First-principles data

Task: estimate the HSEsol result for tetragonal Zr₄NbZn₅(110) in P4/mmm (d_slab = 9.5 Å) (remark: doubtful: it includes the strain energy of another functional's geometry).
Answer: surface energy 1.91 J/m²

Q: What does HSE06 give for orthorhombic FeZn₂(001) in Cmcm (d_slab = 4.2 Å) (remark: doubtful: it includes the strain energy of another functional's geometry)?
A: The surface energy is 1.06 J/m².

Q: What does r2SCAN+rVV10 give for rhombohedral Sc₄Ru₂ZnGa(112̄0) in R3̄m (d_slab = 11.4 Å) (remark: doubtful: it includes the strain energy of another functional's geometry)?
A: The surface energy is 1.78 J/m².

Task: estimate the vdW-DF-cx result for monoclinic Ni₆AuZn₅(001) in P2/m (d_slab = 12.5 Å) (remark: doubtful: it includes the strain energy of another functional's geometry).
Answer: surface energy 2.20 J/m²

Task: estimate the PET-MAD-S 1.6 (machine-learned potential) result for the (100) surface of V7Ge in I4/mmm (4.2 Å film).
Answer: surface energy 2.49 J/m²

When SiO2 (phase not stated) is measured, the mean surface energy is 0.3 J/m².
Q: What does r2SCAN+D3(BJ) give for the (101) surface of stishovite (SiO2) in P42/mnm (9.0 Å film)?
A: The surface energy is 2.51 J/m².

Q: What does MACE-MPA-0 (machine-learned potential) give for tetragonal Y₃RuNi₂(110) in P4/mmm (d_slab = 9.4 Å)?
A: The surface energy is 1.07 J/m².

Q: What does MACE-MPA-0 (machine-learned potential) give for monoclinic Cu₂SiS₃(010) (d_slab = 11.0 Å)?
A: The surface energy is 0.42 J/m².